DFT results

EAM (force field) gives Ti4NiAl7 in Immm a Voigt–Reuss–Hill shear modulus of 29.28 GPa, an aggregate Young's modulus Y (VRH) of 76.83 GPa, a νH of 0.312, a polycrystalline longitudinal sound velocity of 5.402 km s⁻¹, an isotropic aggregate VS of 2.825 km s⁻¹ and a θD^el of 369.2 K.
PBEsol predicts that the (11-20) surface of AlB3N4 in R3m (5.4 Å film) has an E_vac − E_VBM of 5.5 eV.
HSE06 gives the (100) facet of KMnCl3 in P4/mbm (3.4 Å slab) (remark: not the ground state) a total magnetic moment per atom of 1.0 μB/atom.
r2SCAN predicts that the (001) facet of Nb5Ru6Pd in Immm (19.1 Å slab) has a work function Φ of 4.6 eV.
PBEsol gives the (0001) surface of Li2ZnSi in P63/mmc (4.1 Å film) a surface energy σ of 0.5 J/m².
r2SCAN predicts that the (101) surface of Ta5Mo4Pt in P4/mmm (12.6 Å film) has a surface energy σ of 3.2 J/m².
PBEsol gives a neutral helium interstitial defect (He_i) in CaNi2RuO6 in R3 (simulation box of 40 atoms) (remark: doubtful) a DOS within ~0.4 eV of EF of 0.565 states/eV per atom, a spin polarization P close to the Fermi level of -1.14 %, a net magnetic moment of the simulation cell (spin only) of 7.52 μB and a largest local magnetic moment (spin contribution) of 1.135 μB.
r2SCAN+rVV10 gives a neutral Co-on-S antisite in Cs2CoS2F in P-3m1 (24-atom cell) (remark: doubtful) a net magnetic moment of the simulation cell (spin only) of 5 μB and a largest local magnetic moment (spin contribution) of 1.560 μB.
HSEsol gives bismuth incorporated on the niobium sublattice (BiNb) (site 3 of 3) in a sheet of Nb3ReSe8 (1 of 9 replaced) a net magnetic moment of the simulation cell (spin only) of 1.998 μB and a largest local magnetic moment (spin contribution) of 0.460 μB.
r2SCAN predicts that Ti4Ru6Bi2SbAs in Cm has an atomic volume of 17 Å3/atom.
HSE12 gives the (10-10) facet of MgCd3Zn2S6 in P31m (12.0 Å slab) an electron affinity (EA) of 3.5 eV.
PBEsol gives tellurium incorporated on the bismuth sublattice (TeBi) in In3Bi3Se8 in R-3m (1 of 6 replaced) an energy of substitution of 1.3 eV.
PBEsol predicts that In5As2Sb3 in R-3m has an atomic volume of 25 Å3/atom.
EAM (force field) predicts that the (101) facet of FeCu2Al4 in I4/mmm (11.5 Å slab) has a surface energy σ of 1.1 J/m².
HSE06 gives the (110) facet of ZrCu2Zn in Fm-3m (6.5 Å slab) a computed E_gap of 0.0 eV.
MS1 predicts that NbNiAl2 in I-4m2 (remark: doubtful: it includes the strain energy of another functional's geometry) has an E_f of -0.3 eV per atom.